{"formula": "reaction Co(iPr-amd)2* + O* → Co(iPr-amd)* + CH3CH(CH3)NC(CH3)(O)NCH(CH3)CH3* on Co(0001)", "case": "iPr-amd: N,N'-diisopropylacetamidinate", "xc": "r2SCAN+rVV10//rev-vdW-DF2", "remark": "this method puts whole depositions too far uphill", "reaction energy (each species adsorbed separately) [eV]": 0.36}
{"formula": "amorphous In2O3", "case": "In atom (bonded to 6 O; 3.78 Å from the defect) at an O vacancy holding two H (charge +2; as one H on metal and a hydroxyl; the missing O was bonded to 4 In; nearest metals In at 2.0 Å, In at 2.1 Å, In at 2.7 Å, In at 2.8 Å and In at 3.8 Å)", "xc": "HSE06 on r2SCAN geometries", "remark": "such values missed their lab check, which had only other elements; a learned potential made the glass", "quadrupole coupling C_Q of ¹¹⁵In [MHz]": 162}
{"formula": "reactant complex of the gas-phase ligand exchange Ni(tmeda)Cl2 + AlH(CH3)2 → NiH(tmeda)Cl + Al(CH3)2Cl", "case": "triplet; tmeda: tetramethylethylenediamine", "xc": "ωB97X-D3(BJ)", "Al-Cl distance (bond that the reaction forms) [Å]": 2.38, "Al-Cl Mayer bond order (bond that the reaction forms)": 0.52}
{"formula": "Sb substituting for Si at the coincidence interface of C54 TiSi2(001) with Ru(0001)", "case": "substituting on the most open Si site, one solute atom per 0.79 nm², matched at 1:3 surface cells, rotated by 29.9°, Ru strained by 2% and 1.4%, with a the shortest axis and c the longest", "xc": "r²SCAN", "remark": "not checked against measurements; an idealized interface, with no sites tried inside the Ru", "segregation energy from a substitutional site in bulk TiSi2 (negative if bound) [eV]": -0.08}